First-principles data

When a cobalt dopant on a titanium site (CoTi) in anatase titanium dioxide (No. 141) (N↑ − N↓ equivalent to 3 μB at q = +2 and 2 μB at q = +1, higher-lying local minimum at q = +1) is calculated with DD-r²SCAN (remark: the same atoms are lower as another defect; the spin is unsure; the carrier changes its orbital on the way; the host also self-traps holes; from an extrapolated curve; such barriers missed their lab check, and real ones can be far lower), the classical hole-capture energy barrier from the crossing of the configuration-coordinate curves, initial charge +1 is 0.04 eV. We ran r²SCAN+rVV10 with HSE06 band edges on a manganese dopant on a germanium site (MnGe) in cristobalite-like germanium diselenide (No. 122) (remark: less sure for a partly filled d or f shell; this method missed its lab check) and found that its (+/0) level relative to the valence band maximum is 0.29 eV, its (+/0) level's depth below the conduction band minimum is 2.08 eV, its (0/-) level relative to the valence band maximum is 0.77 eV, its (0/-) level's depth below the conduction band minimum is 1.60 eV, its (-/2-) level relative to the valence band maximum is 1.56 eV and its (-/2-) level's depth below the conduction band minimum is 0.81 eV. We ran r²SCAN+rVV10//rev-vdW-DF2 on Hf(CH3O)(MeCp)(CH3) adsorbed on Hf/N-terminated HfN(100) (remark: the same calculation in rev-vdW-DF2 missed its lab check) and found that its E_form using solid Hf and CH4, H2O and H2 gases as references is 3.93 eV. When an N atom (bonded to H and 2 Si; donating an H bond to O) of intact adsorbed SiMe3(NHSiMe3) on clean (001) face of HfO2 in the monoclinic phase (surface coverage 0.95 nm⁻²) is calculated with r²SCAN ΔSCF on r²SCAN+rVV10 geometries (remark: not checked against measurements; the surface is metastable, as it has a lower form; at best metastable, as a reacted form is lower; a bond of the surface opens), the N 1s binding energy shift referenced to N bonded to H and 2 Si in gaseous SiMe3(NHSiMe3) is -0.26 eV, the initial-state part of the N 1s shift (relative to N bonded to H and 2 Si in gaseous SiMe3(NHSiMe3)) is 0.93 eV and the final-state (screening) part of the N 1s shift (relative to N bonded to H and 2 Si in gaseous SiMe3(NHSiMe3)) is -1.19 eV. We ran r²SCAN+rVV10 on free-standing WSi2N4 monolayer with In at the Si site (remark: an unsure charge correction; such values missed their lab check) and found that its (-/2-) level relative to the valence band maximum is 2.36 eV, its (-/2-) level's depth below the conduction band minimum is -0.12 eV and its CTL (-1/-2) w.r.t. vacuum is -2.86 eV. We ran RPBE//rev-vdW-DF2 on the reaction 3/4 Pt(s) + H2O2(g) → 1/4 Pt3O4(s) + H2O(g) (remark: not checked against measurements) and found that its electronic energy change of the reaction, ΔE is -1.64 eV, its Gibbs reaction energy at 200 °C, all gases at 1 bar each is -1.53 eV, its Gibbs reaction energy at 300 °C, all gases at 1 bar each is -1.51 eV and its Gibbs reaction energy at 400 °C, all gases at 1 bar each is -1.48 eV. We ran RPBE on cluster of 3 Bi atoms on Pt(111) (lowest-energy isomer identified, without surface reaction) (remark: the same calculation in r2SCAN+rVV10 missed its lab check; a larger cell may hold a lower, longer shape) and found that its E_b/n relative to isolated adatoms (positive = attractive) is -0.33 eV, its energy to remove one atom from the cluster as an isolated adatom is -0.60 eV and its cohesive energy per atom of the adsorbed cluster, including its bonding to the surface, vs. free atoms (positive = bound) is 3.51 eV. We ran binary-encounter-Bethe (BEB) theory on Hartree-Fock orbitals with an ωB97M-V threshold on gaseous In(hfac) (name: (hexafluoroacetylacetonato)indium) (remark: not checked against measurements) and found that its total electron-impact ionization cross section at 10 eV is 0.115 Å², its total electron-impact ionization cross section at 12 eV is 0.734 Å² and its total electron-impact ionization cross section at 15 eV is 1.69 Å². When ZnEt2 adsorbed on fluorinated bixbyite Y2O3(111), with 9.3 F per nm² (adsorbed without dissociation, 0.52/nm²) is calculated with r²SCAN+rVV10 (remark: not checked against measurements; one of several forms of this termination), the E_ad (negative values indicate attraction to the surface) is -1.02 eV. When the aqueous reaction in which HO2⁻, keeping its O-O bond, cleaves the Ta-N bond of TaO(OH)2-NHTaO(OH)2, modelling the oxidized surface of a nitride of Ta (extra explicit waters: 3, etchant: 1 M, path: new group binds to the metal first) is calculated with LC-ωPBE-D3(BJ)/SMD//B3LYP-D4 (remark: this method missed its lab check; the change with temperature is unreliable; the metal has fewer neighbors than in many solids, so may react far more easily than its film; the metal may hold too few waters; ωB97M-V's barriers on metals are below measured ones; forms with a further bridge, which can be much lower, were left out), the per-bond log10 TST rate (rate in s⁻¹) for 1 M etchant at T = 80 °C is 2.6. We ran r²SCAN+rVV10 on the band of the bend of OH bonded to Si (mixed with the motion of the slab's own bonds; one mode per cell) at the reacting site before the step O-HfCl3* + H2 → O-HfHCl2* + HCl (earlier: HfCl4 binds at O-H and loses Cl as HCl) on hydroxylated (101) face of α-cristobalite SiO2 with 4.9 OH nm⁻² present as single silanols (simulation cell of 1.6 nm²) (remark: less sure, as it couples to atoms that were held) and found that its share of the assigned vibration in the band is 59 %. We ran r²SCAN+rVV10 on a free-standing (111) film of 6 cation layers cut from polar orthorhombic (Pca21) ZrO2 (polar axis c, with 1 × (OH⁻ added on the positive face and H⁺ added on the negative face), doped with 1 Sr for Zr and 1 O vacancy per 46 Å² cell, dopants in the outermost cation layer at the polarization's positive face) (remark: not checked against measurements; includes a lasting rearrangement of the host; sensitive to the arrangement of H; the k-mesh can miss a band edge) and found that its surface ionization energy at the positive end of the polarization is 5.91 eV, its ionisation energy at the polarisation's negative face is 6.30 eV, its depth of the conduction band minimum below the vacuum level of the positive polar face is 1.62 eV, its E_vac − E_CBM at the negative polar face is 2.01 eV and its calculated band gap (counting any surface states) is 4.29 eV.